DFT results

We ran r2SCAN + T-matrix and Boltzmann transport on interstitial Fe in α-Al2O3 (space group R-3c) (charge +1, 3 unpaired electrons, no free-carrier scattering, 1e20 defects/cm³) (remark: this method missed its lab check on dopants that give free carriers; the defect's scattering is probably a little low; leaves out scattering by the defect's spin or reorientation) and found that its defect contribution to the mean phonon scattering rate at 2 THz is 2.5 ns⁻¹, its defect contribution to the mean phonon scattering rate at 3 THz is 17 ns⁻¹, its defect contribution to the mean phonon scattering rate at 4 THz is 130 ns⁻¹, its defect contribution to the mean phonon scattering rate at 6 THz is 190 ns⁻¹, its defect contribution to the mean phonon scattering rate at 8 THz is 150 ns⁻¹ and its defect contribution to the mean phonon scattering rate at 12 THz is 150 ns⁻¹.
We ran HISS on oxygen vacancy in amorphous indium–tin–zinc oxide (In:Sn:Zn atomic ratio 3:1:2) (averaged across sites) (remark: a learned potential made the glass; not checked against measurements; some of its traps are shallow in r2SCAN, and may ionise in a larger cell; leaves out sites that trap nothing; at some sites another trap is over 1 eV lower) and found that its trap depth Ec − Et (+2/0) is -0.22 eV, its (+2/0) charge transition level below the conduction band minimum, after any downhill hop in each charge state is -0.30 eV and its depth of the +2/0 charge-transition level below the conduction-band minimum, same site for both charge states is 0.10 eV.
We ran LAK on r2SCAN geometries on an O atom (bonded to 1 In, 2 Ga and 1 Zn; 3.05 Å from the defect) at an O vacancy with one H 3.5 Å away (charge -1; as H on metal; the missing O was bonded to 2 In and 1 Ga; the metals nearest to the vacant site are In at 1.7 Å, In at 1.8 Å, In at 2.1 Å, In at 3.0 Å and In at 3.6 Å) in amorphous In-Ga-Zn oxide (In:Ga:Zn = 4:1:1) (remark: such values missed their lab check; a learned potential made the glass; it may ionize in a larger cell; metals trap two of the electrons, and in HSE06 such forms are almost never as stable as charge +1) and found that its ¹⁷O C_Q is 4.14 MHz.
We ran LAK on r2SCAN geometries on an O atom (bonded to 3 In; 2.54 Å from the defect) at an O vacancy holding one H (charge -1; as H on metal; the missing O was bonded to 4 In; nearest metals In at 1.9 Å, In at 2.2 Å, In at 2.4 Å, In at 2.4 Å and In at 3.4 Å) in amorphous In2O3 (a-In2O3) (remark: such values missed their lab check; a learned potential made the glass; it may ionize in a larger cell; metals trap two of the electrons, and in HSE06 such forms are almost never as stable as charge +1; includes a lasting rearrangement of the glass) and found that its ¹⁷O C_Q is 4.83 MHz.
We ran RPBE on r2SCAN+rVV10 geometries on a shorted thin-film capacitor of wurtzite-structured Al0.67Sc0.33N(0001) with Ti-terminated TiN(111) as top and bottom electrodes (8 cation planes thick, ordered alloy with zigzag chains of the rarer cation, rock-salt TiN strained to fit the film, abrupt single-domain model, with 1 N removed and 1 O added for each outermost cation at its top interface, at the bottom electrode) (remark: the same calculation in r2SCAN+rVV10 missed its lab check; the electrode is strained by up to 5.6%; a band edge is near the Fermi level in r2SCAN+rVV10, so carriers may spill into the film; includes any change in the interface's bonding) and found that its electron barrier change ΔΦn upon polarization switching (away from the electrode minus toward it) is -1.21 eV.
We ran r2SCAN on MoSi2 (space group P6_222, No. 180) (C40-type, [0001] tensile loading, transverse and shear stresses relaxed) (remark: treated as a metal, though r2SCAN gives it a small gap; past the first instability in r2SCAN) and found that its strain energy at 30% tensile strain is 641.0 meV atom⁻¹ and its strain energy at 32.5% tensile strain is 709.8 meV atom⁻¹.
We ran r2SCAN on an O atom (bonded to 2 In and 2 Zn at 2.05 to 2.16 Å) in amorphous In-Ga-Zn-O (In:Ga:Zn = 2:1:2) (defect-free, melt-quenched sample 7) (remark: such values missed their lab check; a learned potential made the glass; the sign means little, as η is near 1) and found that its ¹⁷O C_Q is -2.37 MHz and its η (EFG) is 0.96.
We ran RPBE on diffusion of interstitial phosphorus in Co (space group P6_3/mmc, No. 194) (ferromagnetically ordered) (remark: not checked against measurements) and found that its activation energy for migration in the (001) plane neglecting zero-point energy is 0.34 eV and its energy barrier to diffusion parallel to the (001) plane including zero-point vibrational energy is 0.32 eV.